DFT results

Task: estimate the rev-vdW-DF2 result for MoO2Cl2(a) → MoOCl2(a) + O(a) on the Mo(321) surface with a preadsorbed chlorine density of 7.2 atoms/nm² (lateral cell area: 1.11 nm²) (remark: this method missed its lab check on clean surfaces' barriers; the layer rearranges into a higher form than its reference, and a lower one may exist).
Answer: activation barrier from the adsorbed reactant 0.50 eV, energy of the transition state relative to the gas-phase reactant -2.91 eV and energy of the transition state less that on the clean surface, both relative to the gas 2.98 eV

Task: estimate the r2SCAN+rVV10//rev-vdW-DF2 result for the reaction HI* → H* + I* on Rh(111) precovered with 1.9 (EtCp) per nm² (lateral cell area: 1.57 nm²) (remark: the same calculation in rev-vdW-DF2 missed its lab check on clean surfaces' barriers; the saddle is mainly another motion than the bond's breaking; the slab's lower magnetic state isn't used).
Answer: activation barrier from the adsorbed reactant 0.08 eV and reverse activation barrier from the separately adsorbed products 2.42 eV

Task: estimate the optB88-vdW//rev-vdW-DF2 result for the surface reaction CCCH(O)O_ads → HCOO_ads + C2_ads over Ir(100) (remark: the same calculation in rev-vdW-DF2 missed its lab check).
Answer: activation barrier from the adsorbed reactant 0.32 eV